First-principles data

Within HSE06, the (11-20) surface plane of rhombohedral InAlPSb (R3m) (4.2 Å film) is found to have an electron affinity of 3.5 eV. Barium on the rubidium site in cubic Rb2AcOsO6 (Fm-3m) (1 in 8) was studied in HSE06 (remark: doubtful: it includes the strain energy of another functional's geometry), where its substitution energy equals -2.8 eV. Within PET-OMAD-S (machine-learned potential), tellurium on the selenium site in rhombohedral silver indium selenide (AgInSe2) (R-3m) (1 in 26) is found to have a substitution energy of 0.4 eV. Within r2SCAN, In5AlP4Sb2 (Pm) is found to have a formation energy of -0.3 eV/atom.